DFT results

Formula, Space group, Theory, Result
As6Ca3PuTh2, No. 12, r2SCAN+rVV10, volume per atom 27 Å^3/atom
C10H10Br4, No. 14, r2SCAN with spin–orbit coupling, SOC-induced valence-band spin splitting 0.00 meV; valence-band spin-splitting strength αv 0.00 eV Å; spin-splitting energy ΔE (CB) 0.00 meV; SOC-induced spin-splitting parameter α (conduction band) 0.00 eV Å
C15 LaMg2, -, r2SCAN meta-GGA, plasma frequency ωp 3.39 eV; rms band velocity at the Fermi level 4.09 ×10⁵ m/s; product of resistivity and mean free path 18.3 ×10⁻¹⁶ Ω m²
C24H12F8I2N6O2, P-1, r2SCAN+rVV10, avg. Bader charge (C) 0.37 e; avg. Bader charge (H) 0.19 e; avg. Bader charge (O) -0.77 e; avg. Bader charge (N) -0.82 e; avg. Bader charge (I) 0.32 e; avg. Bader charge (F) -0.68 e
Al4PdY5, No. 123, r2SCAN meta-GGA, DOS(EF) 0.34 per eV per atom
Ti3IrN, Cmcm, r2SCAN meta-GGA, unscreened Drude ħω_p 2.71 eV; lowest bare plasma energy over all polarisations 2.06 eV; lowest volume plasmon energy Ep 14.77 eV; solar absorptance αs (opaque) 44 %; T_vis of a 10 nm film 22 %; hyperbolic bandwidth 0.00 eV
InMg15, No. 187, r2SCAN meta-GGA, E_f 0.0 eV per atom
Al2Au3NiZr2, No. 156, r2SCAN meta-GGA, Al 3p orbital occupancy per atom 2.6; normalized first moment of the occupied Al 3p projected density of states about EF -3.50 eV
Na3NpSn2Se6, C2/m, r2SCAN+rVV10, largest sphere-integrated spin magnetisation 3.08 μ_B
GaInLa2Pd4, No. 164, r2SCAN meta-GGA, In 5s orbital occupancy per atom 1.2; normalized first moment of the occupied In 5s projected density of states about EF -6.12 eV; In 5p orbital occupancy per atom 2.0; normalized first moment of the occupied In 5p projected density of states about EF -2.72 eV; Ga 4s orbital occupancy per atom 1.2; normalized first moment of the occupied Ga 4s projected density of states about EF -6.60 eV
Au2SbSe, No. 8, r2SCAN meta-GGA, C11 28.0 GPa; C12 19.8 GPa; C13 26.3 GPa; C22 94.0 GPa; C23 47.0 GPa; C33 64.3 GPa
At2SnY2, No. 166, r2SCAN+rVV10, E_f -1.2 eV per atom